First-principles data

* ZnPd5Se [P4/mmm]: r²SCAN+SOC (remark: The undoped crystal's own electrons and holes change the coefficient by 10 μV/K or more up to 10²¹ per cm³ at 300 K, up to 10²¹ at 600 K and up to 10²¹ at 900 K, and the second set's often at heavier doping and lower temperature too. Those values hang on the overlap, and on giving electrons and holes the same relaxation time. r2SCAN can close a real gap. HSE06 gives these bands no gap) Seebeck tensor component S_aa at 300 K without doping 12 μV/K, Seebeck tensor component S_aa at 600 K without doping 22 μV/K, Seebeck tensor component S_aa at 900 K without doping 29 μV/K, intrinsic c-axis thermopower at 300 K 16 μV/K, intrinsic c-axis thermopower at 600 K 33 μV/K, intrinsic c-axis thermopower at 900 K 44 μV/K
* Al3ScC3 [P6_3/mmc]: r²SCAN+SOC (remark: The undoped crystal's own electrons and holes change the coefficient by 10 μV/K or more up to 10¹⁹ per cm³ at 600 K and up to 10²⁰ at 900 K, and the second set's often at heavier doping and lower temperature too. Those values, of which some even have their sign reversed, hang on the gap, and on giving electrons and holes the same relaxation time. r2SCAN usually makes a gap too narrow. HSE06 gives these bands a gap of 0.74 eV) Seebeck tensor component S_aa at 300 K without doping -432 μV/K, Seebeck tensor component S_aa at 600 K without doping -298 μV/K, Seebeck tensor component S_aa at 900 K without doping -243 μV/K, intrinsic c-axis thermopower at 300 K 418 μV/K, intrinsic c-axis thermopower at 600 K 252 μV/K, intrinsic c-axis thermopower at 900 K 191 μV/K
* Sn4TeSe2S [P2/m]: HSE06+SOC Seebeck coefficient along the most conductive principal axis at 300 K without doping -46 μV/K, Seebeck coefficient along the most conductive principal axis at 600 K without doping -28 μV/K, Seebeck coefficient along the most conductive principal axis at 900 K without doping 9 μV/K, Seebeck coeff. (intrinsic, 2nd most conductive direction, 300 K) -46 μV/K, Seebeck coeff. (intrinsic, 2nd most conductive direction, 600 K) -25 μV/K, Seebeck coeff. (intrinsic, 2nd most conductive direction, 900 K) 7 μV/K
* In2SrP2 [R-3m]: HSE06+SOC Seebeck tensor component S_aa at 600 K without doping -572 μV/K, Seebeck tensor component S_aa at 900 K without doping -430 μV/K, intrinsic c-axis thermopower at 600 K 179 μV/K, intrinsic c-axis thermopower at 900 K 262 μV/K